Calculated properties

When HfCp(NMe2)3 adsorbed on bare In0.5Ga0.5As(110) (adsorbed without dissociation, 0.51/nm²) is calculated with r²SCAN+rVV10 (remark: the alloy is an ordered stand-in), the length of the shortest adsorbate-to-surface Hf-As bond is 3.27 Å, the length of the shortest adsorbate-to-surface N-Ga bond is 2.04 Å, the largest-magnitude change in Hf-N bond length on adsorption (signed) is 0.273 Å, the largest-magnitude change in Hf-C bond length on adsorption (signed) is -0.047 Å and the largest-magnitude change in C-N bond length on adsorption (signed) is 0.029 Å.